When Si0.5Ge0.5 (alloy, amorphous) is measured, the optical gap is 1.43 eV (film, hydrogenated a-Si,Ge:H, about 50 at.% Ge, magnetron sputtered, Tauc plot). When monoclinic ordered Si0.5Ge0.5 in Cm, monoclinic is calculated with HSE06 hybrid DFT, the calculated energy band gap is 1.07 eV.

When tetragonal La2YAl3O9 in P4/mmm, tetragonal is calculated with MACE-MPA-0 (machine-learned potential), the Voigt–Reuss–Hill shear modulus is 123.6 GPa, the aggregate Young's modulus Y (VRH) is 306.4 GPa, the elastic constant C11 is 333.4 GPa, the elastic constant C12 is 129.5 GPa, the elastic constant C13 is 126.0 GPa and the elastic constant C33 is 336.7 GPa.

When orthorhombic BaSrZr2O6 in Pmm2, orthorhombic (ε_biax = -1.5% in the (001) plane) is calculated with DFT (PBEsol) (remark: doubtful), the directionally averaged hole effective mass (harmonic mean) is 1.305 m₀.

We ran PET-OMat-S (machine-learned potential) on orthorhombic WCo7 in Pmm2, orthorhombic (ε_biax = +1% in the (100) plane) and found that its volume per atom is 11.6 Å^3/atom.

We ran r2SCAN meta-GGA on hexagonal Zr4Al3 in P6/mmm, hexagonal (ε_biax = -2.4% in the (0001) plane) and found that its volume per atom is 19.1 Å^3/atom.

We ran r2SCAN meta-GGA on tetragonal Y2MnIrPb2 in P-4m2, tetragonal (lattice fixed to that of Y2MnCoPb2) and found that its calculated energy band gap is 0.00 eV.

When HfTi3Si4 in Pmmm is calculated with DFT (PBEsol), the lattice constant a is 3.681 Å, the cell length b is 4.234 Å, the c lattice constant is 7.619 Å, the ρ is 6.075 g cm⁻³, the mean nearest-neighbour (NN) spacing is 2.630 Å and the minimum distance from Si to its nearest neighbors is 2.601 Å.

When Mo2CoAl in F-43m is calculated with MACE-MPA-0 (machine-learned potential), the longitudinal wave speed cL in a polycrystal is 6.128 km s⁻¹, the polycrystalline shear wave velocity is 2.749 km s⁻¹ and the elastic Debye temperature θD is 383.6 K.

Experiment gives CdSe (P63mc) a bulk modulus of 53.2 GPa (ultrasonics). When wurtzite cadmium selenide in P6_3mc, hexagonal is calculated with r2SCAN meta-GGA, the bulk modulus K is 52 GPa.

We ran DFT (PBEsol) on epsilon-iron monosilicide and found that its volume per atom is 10.7 Å^3/atom.

We ran GW (G₀W₀@PBE) on AgNO2 in Imm2 (-1.2% uniaxial strain along [100]) and found that its calculated energy band gap is 2.97 eV.

We ran DFT (PBE) on cubic Pb7CaZr8O24 in Pm-3m, cubic and found that its volume per atom is 14.6 Å^3/atom.

We ran r2SCAN meta-GGA on V3MoO6 in R3 (remark: doubtful) and found that its volume per atom is 10.3 Å^3/atom.

When trigonal ScYAl2O6 in P-3m1, trigonal is calculated with DFT-LDA, the directionally averaged hole effective mass (harmonic mean) is 1.138 m₀.

We ran HSE06@PBE on orthorhombic Cd2ZnSeTe2 in Imm2, orthorhombic and found that its calculated energy band gap is 1.29 eV.

When orthorhombic RbDyPdO3 in Imm2, orthorhombic is calculated with DFT (PBEsol), the volume per atom is 14.5 Å^3/atom.

When tetragonal CaNi2P2 in I4/mmm, tetragonal ([001] axis strained uniaxially by +1.2%) is calculated with DFT (PBEsol), the density of states within about 0.2 eV of the Fermi energy is 0.439 states/eV per atom, the elastic strain energy is 1.166 meV per atom and the σ (uniaxial, tension positive) is 2.218 GPa.

When Cd3S2Se in Cm (-2.25% biaxial strain in the (100) plane) is calculated with DFT (PBEsol), the calculated lowest direct band-gap energy E_dir is 0.747 eV.

We ran PET-MAD-S 1.6 (machine-learned potential) on GaInPSb in R3m (remark: without LO-TO splitting) and found that its top zone-centre optical mode is 330 cm^-1.

When a nanosheet of carbon (-3% uniaxial strain along the shortest lattice vector) is calculated with PET-MAD-S 1.6 (machine-learned potential), the elastic strain energy is 22.76 meV per atom and the 2D uniaxial stress σ (positive in tension) is -9.570 N/m.

We ran r2SCAN meta-GGA on hexagonal Ru3Ir in P-6m2, hexagonal and found that its formation energy per atom is -0.03 eV per atom.

When ZnTe (F-43m) is measured, the band gap is 2.25 eV (cubic, 300 K). We ran GW (G₀W₀@PBE) on cubic zinc telluride and found that its calculated energy band gap is 1.74 eV.

We ran HSE06@PBE on trigonal W3MoSe6Te2 in P3m1, trigonal (+1.5% biaxial (0001) strain at constant perpendicular cell length) and found that its calculated lowest direct band-gap energy E_dir is 1.587 eV.

We ran DFT-LDA on tetragonal MnCoPd3Pt3 in P-4m2, tetragonal and found that its magnetic moment is 0.89 μB/atom.